First-principles data

According to PBEsol, a (110) film of FePd2Zn (approximately 8 Å thick) has a DOS within ~0.2 eV of EF of 0.656 states/eV per atom, a spin polarization near the Fermi level of -58.17 % and a max. atomic spin moment ms of 3.165 Bohr magnetons. According to r2SCAN, the (10-10) surface of Zr3Pt2AuAl3 [P-62m] (17.7 Å film) has a DOS within ~0.2 eV of EF of 0.503 states/eV per atom. According to r2SCAN, the (11-20) surface of BaAuZnIn [R3m] (6.8 Å film) (remark: doubtful) has a DOS within ~0.2 eV of EF of 0.684 states/eV per atom. According to rMS-RPBEl, a (010) film of CaY2Te3 (thickness of about 9 Å, with substitution of the outermost Ca by Mg) has a DOS within ~0.2 eV of EF of 0.541 states/eV per atom. At the PBEsol level, a (10-10) film of Mg2Eu (thickness of about 11 Å, with substitution of the outermost Eu by Ca) shows a DOS within ~0.2 eV of EF of 1.055 states/eV per atom, a spin polarization near the Fermi level of 19.80 % and a max. atomic spin moment ms of 7.000 Bohr magnetons. At the r2SCAN level, ScNbSi [I4/mmm, no. 139] shows a DOS within ~0.2 eV of EF of 1.020 states/eV per atom. At the r²SCAN+SOC level, Au2Ag3Cu2 [Cmmm, no. 65] shows a DOS within ~0.2 eV of EF of 0.274 states/eV per atom. At the HSE03+SOC level, the (010) face of IrRhGe4 [I41/amd, no. 141] (8.3 Å slab) shows a DOS within ~0.2 eV of EF of 0.401 states/eV per atom. According to r2SCAN, the (11-20) face of La3Pd2Ag [R-3c, no. 167] (11.5 Å slab) has a DOS within ~0.2 eV of EF of 0.965 states/eV per atom. At the SCAN+rVV10 level, the (101) surface of MgTi [P4/nmm] (16.4 Å film) shows a DOS within ~0.2 eV of EF of 0.691 states/eV per atom. At the optB88-vdW level, the (11-20) surface of ZrTa2WC4 [R3m] (4.7 Å film) shows a DOS within ~0.2 eV of EF of 0.541 states/eV per atom. At the PBEsol level, a (100) film of CeCoGeH (about 10 Å thick, with Y for the outermost Ce) shows a DOS within ~0.2 eV of EF of 0.712 states/eV per atom. According to HSE06, the (101) face of Sr4SnP [P4/mmm, no. 123] (13.1 Å slab) has a DOS within ~0.2 eV of EF of 0.503 states/eV per atom. At the WC level, the (100) face of YAgSi [Pnma, no. 62] (14.1 Å slab) shows a DOS within ~0.2 eV of EF of 0.352 states/eV per atom. According to optB88-vdW, SnGe [P63/mmc, no. 194] has a DOS within ~0.2 eV of EF of 0.034 states/eV per atom. At the r²SCAN+D3(BJ) level, AgCd2GaO4 [I-42m, no. 121] shows a DOS within ~0.2 eV of EF of 0.169 states/eV per atom. At the WC level, the (10-10) face of Sc3As2S [P-3m1, no. 164] (16.3 Å slab) shows a DOS within ~0.2 eV of EF of 0.572 states/eV per atom. At the r²SCAN+SOC level, the (001) face of Zr2ZnN [Cmcm, no. 63] (8.8 Å slab) shows a DOS within ~0.2 eV of EF of 0.587 states/eV per atom. At the PBEsol level, the (010) surface of KSr2RuO5 [Immm] (12.2 Å film) (remark: not the ground state) shows a DOS within ~0.2 eV of EF of 0.365 states/eV per atom, a spin polarization near the Fermi level of 31.97 % and a max. atomic spin moment ms of 1.271 Bohr magnetons. At the HSE06 level, the (100) face of CdSn4Te5 [I4/m, no. 87] (4.9 Å slab) shows a DOS within ~0.2 eV of EF of 0.248 states/eV per atom. According to rev-vdW-DF2, LaCuIrGe2 [I-4m2, no. 119] has a DOS within ~0.2 eV of EF of 0.643 states/eV per atom. At the HSEsol level, a (101) film of TaAl6 (t_film ≈ 8 Å, surface ∥ parent {771}_cubic, outermost Al → Cu) shows a DOS within ~0.2 eV of EF of 0.428 states/eV per atom. At the r2SCAN level, the (100) face of TiVC [I-4m2, no. 119] (8.2 Å slab) shows a DOS within ~0.2 eV of EF of 0.646 states/eV per atom. At the BEEF-vdW level, the (010) surface of Mg2Y3Au3Zn [Amm2] (19.5 Å film) shows a DOS within ~0.2 eV of EF of 0.838 states/eV per atom.